First-principles data

gaseous CHCCHCHCCH, 10 Pa partial pressure, N2 buffer gas at 100 Pa; unimolecular rate theory on PBE0-D3(BJ) (remark: the same calculation in ωB97M-V missed its lab check on main-group rates; faster routes may be missing); log10 of the upper limit to the total single-step unimolecular decomposition rate in s⁻¹ at 100 °C: -39.0; log10 of the upper limit to the total single-step unimolecular decomposition rate in s⁻¹ at 200 °C: -27.0; log10 of the upper limit to the total single-step unimolecular decomposition rate in s⁻¹ at 300 °C: -19.1; log10 of the upper limit to the total single-step unimolecular decomposition rate in s⁻¹ at 400 °C: -13.6; conservative (lower-bound) decomposition temperature, total one-step unimolecular rate of 0.01 s⁻¹: 790 °C
gaseous SiCl3I, 10 Pa partial pressure, N2 buffer gas at 100 Pa; unimolecular rate theory on ωB97M(2)//PBE0-D3(BJ) (remark: the same calculation in ωB97M-V missed its lab check on main-group rates); log10 of the upper limit to the total single-step unimolecular decomposition rate in s⁻¹ at 100 °C: -26.2; log10 of the upper limit to the total single-step unimolecular decomposition rate in s⁻¹ at 200 °C: -17.6; log10 of the upper limit to the total single-step unimolecular decomposition rate in s⁻¹ at 300 °C: -12.1; log10 of the upper limit to the total single-step unimolecular decomposition rate in s⁻¹ at 400 °C: -8.4; conservative (lower-bound) decomposition temperature, total one-step unimolecular rate of 0.01 s⁻¹: 710 °C
gaseous Cu(hfac)(cod), 10 Pa in 100 Pa of N2, cod: 1,5-cyclooctadiene, hfac: hexafluoroacetylacetonate; unimolecular rate theory on r²SCAN-D4//PBE0-D3(BJ) (remark: the same calculation in ωB97M-V missed its lab check on main-group rates; faster routes may be missing); log10 of the upper limit to the total single-step unimolecular decomposition rate in s⁻¹ at 100 °C: -11.0; log10 of the upper limit to the total single-step unimolecular decomposition rate in s⁻¹ at 200 °C: -4.5; log10 of the upper limit to the total single-step unimolecular decomposition rate in s⁻¹ at 300 °C: -0.3; log10 of the upper limit to the total single-step unimolecular decomposition rate in s⁻¹ at 400 °C: 2.7; conservative (lower-bound) decomposition temperature, total one-step unimolecular rate of 0.01 s⁻¹: 255 °C
gaseous MoO2I2, 10 Pa partial pressure, N2 buffer gas at 100 Pa; unimolecular rate theory on PBE0-D3(BJ) (remark: the same calculation in ωB97M-V missed its lab check on main-group rates); log10 of the upper limit to the total single-step unimolecular decomposition rate in s⁻¹ at 100 °C: -23.3; log10 of the upper limit to the total single-step unimolecular decomposition rate in s⁻¹ at 200 °C: -15.4; log10 of the upper limit to the total single-step unimolecular decomposition rate in s⁻¹ at 300 °C: -10.5; log10 of the upper limit to the total single-step unimolecular decomposition rate in s⁻¹ at 400 °C: -7.0; conservative (lower-bound) decomposition temperature, total one-step unimolecular rate of 0.01 s⁻¹: 645 °C
gaseous CH3CH2CCH, 10 Pa partial pressure, N2 buffer gas at 100 Pa; unimolecular rate theory on r²SCAN-D4//PBE0-D3(BJ) (remark: the same calculation in ωB97M-V missed its lab check on main-group rates; faster routes may be missing); log10 of the upper limit to the total single-step unimolecular decomposition rate in s⁻¹ at 100 °C: -21.2; log10 of the upper limit to the total single-step unimolecular decomposition rate in s⁻¹ at 200 °C: -12.9; log10 of the upper limit to the total single-step unimolecular decomposition rate in s⁻¹ at 300 °C: -7.7; log10 of the upper limit to the total single-step unimolecular decomposition rate in s⁻¹ at 400 °C: -4.2; conservative (lower-bound) decomposition temperature, total one-step unimolecular rate of 0.01 s⁻¹: 485 °C
gaseous MoO2, 10 Pa partial pressure, N2 buffer gas at 100 Pa; unimolecular rate theory on PBE0-D3(BJ) (remark: the same calculation in ωB97M-V missed its lab check on main-group rates); log10 of the upper limit to the total single-step unimolecular decomposition rate in s⁻¹ at 100 °C: -74.0; log10 of the upper limit to the total single-step unimolecular decomposition rate in s⁻¹ at 200 °C: -56.3; log10 of the upper limit to the total single-step unimolecular decomposition rate in s⁻¹ at 300 °C: -44.8; log10 of the upper limit to the total single-step unimolecular decomposition rate in s⁻¹ at 400 °C: -36.8
gaseous NbBr3, 10 Pa in 100 Pa of N2; unimolecular rate theory on ωB97M(2)//PBE0-D3(BJ) (remark: the same calculation in ωB97M-V missed its lab check on main-group rates); log10 of the upper limit to the total single-step unimolecular decomposition rate in s⁻¹ at 100 °C: -34.9; log10 of the upper limit to the total single-step unimolecular decomposition rate in s⁻¹ at 200 °C: -24.9; log10 of the upper limit to the total single-step unimolecular decomposition rate in s⁻¹ at 300 °C: -18.4; log10 of the upper limit to the total single-step unimolecular decomposition rate in s⁻¹ at 400 °C: -14.0
gaseous MoOCl2, 10 Pa partial pressure, N2 buffer gas at 100 Pa; unimolecular rate theory on ωB97M(2)//PBE0-D3(BJ) (remark: the same calculation in ωB97M-V missed its lab check on main-group rates); log10 of the upper limit to the total single-step unimolecular decomposition rate in s⁻¹ at 100 °C: -45.6; log10 of the upper limit to the total single-step unimolecular decomposition rate in s⁻¹ at 200 °C: -33.2; log10 of the upper limit to the total single-step unimolecular decomposition rate in s⁻¹ at 300 °C: -25.3; log10 of the upper limit to the total single-step unimolecular decomposition rate in s⁻¹ at 400 °C: -19.8
gaseous HfI4, 10 Pa in 100 Pa of N2; unimolecular rate theory on ωB97M(2)//PBE0-D3(BJ) (remark: the same calculation in ωB97M-V missed its lab check on main-group rates); log10 of the upper limit to the total single-step unimolecular decomposition rate in s⁻¹ at 100 °C: -33.0; log10 of the upper limit to the total single-step unimolecular decomposition rate in s⁻¹ at 200 °C: -22.6; log10 of the upper limit to the total single-step unimolecular decomposition rate in s⁻¹ at 300 °C: -16.1; log10 of the upper limit to the total single-step unimolecular decomposition rate in s⁻¹ at 400 °C: -11.7
gaseous MoO3, 10 Pa partial pressure, N2 buffer gas at 100 Pa; unimolecular rate theory on ωB97M(2)//PBE0-D3(BJ) (remark: the same calculation in ωB97M-V missed its lab check on main-group rates); log10 of the upper limit to the total single-step unimolecular decomposition rate in s⁻¹ at 100 °C: -67.7; log10 of the upper limit to the total single-step unimolecular decomposition rate in s⁻¹ at 200 °C: -50.6; log10 of the upper limit to the total single-step unimolecular decomposition rate in s⁻¹ at 300 °C: -39.5; log10 of the upper limit to the total single-step unimolecular decomposition rate in s⁻¹ at 400 °C: -31.8
gaseous WH2Cp2, 10 Pa partial pressure, N2 buffer gas at 100 Pa; unimolecular rate theory on ωB97M(2)//PBE0-D3(BJ) (remark: the same calculation in ωB97M-V missed its lab check on main-group rates; the fastest channel needs a change of spin, so may be far slower); log10 of the upper limit to the total single-step unimolecular decomposition rate in s⁻¹ at 100 °C: -8.7; log10 of the upper limit to the total single-step unimolecular decomposition rate in s⁻¹ at 200 °C: -2.9; log10 of the upper limit to the total single-step unimolecular decomposition rate in s⁻¹ at 300 °C: 0.8; log10 of the upper limit to the total single-step unimolecular decomposition rate in s⁻¹ at 400 °C: 3.4; conservative (lower-bound) decomposition temperature, total one-step unimolecular rate of 0.01 s⁻¹: 220 °C
gaseous cyclo[CH(CH3)CH2CH2CH2CH2], 10 Pa partial pressure, N2 buffer gas at 100 Pa; unimolecular rate theory on PBE0-D3(BJ) (remark: the same calculation in ωB97M-V missed its lab check on main-group rates; faster routes may be missing); log10 of the upper limit to the total single-step unimolecular decomposition rate in s⁻¹ at 100 °C: -29.6; log10 of the upper limit to the total single-step unimolecular decomposition rate in s⁻¹ at 200 °C: -19.3; log10 of the upper limit to the total single-step unimolecular decomposition rate in s⁻¹ at 300 °C: -12.5; log10 of the upper limit to the total single-step unimolecular decomposition rate in s⁻¹ at 400 °C: -7.8; conservative (lower-bound) decomposition temperature, total one-step unimolecular rate of 0.01 s⁻¹: 585 °C
gaseous ScCp3, 10 Pa partial pressure, N2 buffer gas at 100 Pa; unimolecular rate theory on r²SCAN-D4//PBE0-D3(BJ) (remark: the same calculation in ωB97M-V missed its lab check on main-group rates); log10 of the upper limit to the total single-step unimolecular decomposition rate in s⁻¹ at 100 °C: -18.5; log10 of the upper limit to the total single-step unimolecular decomposition rate in s⁻¹ at 200 °C: -10.0; log10 of the upper limit to the total single-step unimolecular decomposition rate in s⁻¹ at 300 °C: -4.6; log10 of the upper limit to the total single-step unimolecular decomposition rate in s⁻¹ at 400 °C: -0.7; conservative (lower-bound) decomposition temperature, total one-step unimolecular rate of 0.01 s⁻¹: 365 °C